As measured, Nb2O5 (U3O8 type) has a band gap of 3.3 eV.
Task: estimate the HSE06+D3 result for niobium pentoxide (P-1).
Answer: calculated VBM–CBM gap 4.21 eV

Q: What does HSE06 give for GaAl4BP6 (Cm) (+2% uniaxial strain along [010])?
A: The calculated direct band gap is 1.846 eV and the directionally averaged hole effective mass (harmonic mean) is 0.410 m_0.

Task: estimate the WC result for FeCoF6 (R-3).
Answer: magnetic moment 0.12 μ_B/atom

Q: What does HSE06 give for silver tetracyanoborate (P-43m) (-1.6% uniaxial strain along [001]) (remark: doubtful)?
A: The directionally averaged hole effective mass (harmonic mean) is 4.979 m_0.

Q: What does PBEsol give for Ge5Si7C4 (Pm) (+2% uniaxial strain along [001], other dimensions held)?
A: The density of states within about 0.4 eV of the Fermi energy is 0.125 states/eV per atom, the strain energy is 3.642 meV atom⁻¹ and the axial stress under uniaxial loading (tensile positive) is 4.007 GPa.

Task: estimate the r2SCAN result for InGa3SbAs3 (P1).
Answer: calculated density 5.432 g/cc, mean NN distance 2.501 Å, unit-cell parameter a 7.219 Å, cell length b 8.334 Å, unit cell dimension c 8.339 Å and ⟨d_NN⟩ (Ga site, 4-fold coordination) 2.527 Å

Task: estimate the r²SCAN+D3(BJ) result for C5H13N3O3 (P-1).
Answer: longest C–X distance (X = first-shell neighbor) 1.315 Å

As measured, unstrained C (graphite, P63/mmc) has a refractive index of 2.5 (at 589 nm).
Q: What does rVV10 give for 2H graphite (carbon) (+0.75% uniaxial strain along [1-100])?
A: The optical reflectance for 589 nm light is 27.68 %, the refractive index at a wavelength of 589 nm is 2.541, the k at 589 nm is 1.231, the refractive index at a wavelength of 193 nm is 0.963 and the k at 193 nm is 0.376.

Task: estimate the PBEsol result for Ba3Fe2GeO9 (P-3m1).
Answer: Debye temperature Θ_D from the average sound velocity 545.7 K

Task: estimate the TM result for Nb10Sn7 (P-31m).
Answer: density of states within about 0.4 eV of the Fermi energy 0.642 states/eV per atom

Task: estimate the r2SCAN result for NiAu7 (I4/mmm) (remark: doubtful: it includes the strain energy of another functional's geometry).
Answer: formation energy from the elements 0.07 eV atom⁻¹

Q: What does r2SCAN give for CoNi3GeSi3 (Pm) (on the lattice of CoPt3GeSi3)?
A: The density of states within about 0.2 eV of the Fermi energy is 0.386 states/eV per atom.

Task: estimate the PET-MAD-S 1.6 (machine-learned potential) result for ordered K0.5Rb2.5AuBr2 (C2/m).
Answer: average volume per atom 40.9 Å^3/atom

Task: estimate the PET-OMat-S (machine-learned potential) result for Hf2CrMn3 (R-3m) (+2.4% biaxial strain in the (10-10) plane, other dimensions held).
Answer: strain energy 19.26 meV atom⁻¹ and mean in-plane normal stress in the tension-positive convention 8.666 GPa

Task: estimate the PBEsol+DMFT result for ordered W0.75Mo0.25N (Fdd2).
Answer: calculated VBM–CBM gap 0.00 eV

Q: What does LDA+SOC give for La2SnCl2 (R-3m) (remark: doubtful: it includes the strain energy of another functional's geometry)?
A: The formation energy from the elements is -1.68 eV atom⁻¹.

Q: What does HSE06+D3(BJ) give for TaPt3Se8 (C2/m) (at 2 GPa)?
A: The calculated VBM–CBM gap is 0.00 eV.

Task: estimate the SevenNet-l3i5 (machine-learned potential) result for TiSiP (P4/nmm).
Answer: formation energy from the elements -0.77 eV atom⁻¹

Task: estimate the MACE-MPA-0 (machine-learned potential) result for Zr2PdMn3Al2 (P3m1).
Answer: formation energy from the elements -0.26 eV atom⁻¹

Q: What does Stillinger-Weber (force field) give for Zn3STe2 (C222) (-1.5% biaxial strain in the (001) plane) (remark: doubtful: it relaxed to a cell whose proportions differ from the given one's by over 8%)?
A: The strain energy is 3.118 meV atom⁻¹ and the mean in-plane normal stress in the tension-positive convention is -1.390 GPa.

Q: What does r2SCAN give for VMnIrRh (Pmmm) (remark: doubtful)?
A: The magnetic moment is 0.54 μ_B/atom.

Task: estimate the PBEsol+DMFT result for Rb2LiCrH6 (P-3m1).
Answer: largest local d moment surviving at long times in the paramagnet 3.285 μB and largest instantaneous d-shell moment m_inst 3.462 μB

Q: What does vdW-DF3-opt2 give for Mg4RhAu (Cmmm)?
A: The density of states within about 0.2 eV of the Fermi energy is 0.404 states/eV per atom.

Task: estimate the vdW-DF-cx result for VTiNbS6 (Cm) (-2.25% uniaxial strain along [010]).
Answer: magnetic moment 0.18 μ_B/atom

Q: What does r2SCAN give for KAgGe2H6 (Pm)?
A: The v_t (polycrystal) is 1.189 km/s and the Debye temperature Θ_D from the average sound velocity is 152.2 K.

Q: What does LDA give for rock-salt neptunium nitride?
A: The average volume per atom is 13.4 Å^3/atom.

Task: estimate the r²SCAN+D3(BJ) result for C12H16Cl2AgN4O2 (P-1) (remark: doubtful: a missing or small moment may come from starting with too little spin, or none).
Answer: calculated VBM–CBM gap 0.00 eV

Q: What does SevenNet-l3i5 (machine-learned potential) give for Sc3C (R-3c) (remark: without LO-TO splitting)?
A: The top zone-centre optical mode is 466 1/cm.

Task: estimate the HSE06 result for Cd5HgO6 (C2/m) (remark: doubtful).
Answer: calculated VBM–CBM gap 0.24 eV

Q: What does BEEF-vdW give for KHCl2 (P2_1/m)?
A: The m_e* is 0.51 m_0.

Q: What does PBEsol give for ordered In0.8Al0.2P0.2Sb0.8 (R3m)?
A: The density of states within about 0.2 eV of the Fermi energy is 0.048 states/eV per atom, the VRH shear modulus G is 21.66 GPa, the VRH Young's modulus is 56.38 GPa, the elastic stiffness coefficient c11 is 77.46 GPa, the elastic stiffness coefficient c12 is 33.28 GPa and the elastic stiffness coefficient c13 is 28.48 GPa.

Task: estimate the GLLB-SC result for spinel CdGa2O4 (Fd-3m) (at 4 GPa).
Answer: m_e* 0.27 m_0